{"formula": "Hf2ZrTaW4Si4", "sg": "Aem2, No. 39", "case": "SL with (m, n) = (2, 2)", "xc": "r²SCAN", "mean distance from Zr to its 15 nearest neighbours [Å]": 3.028}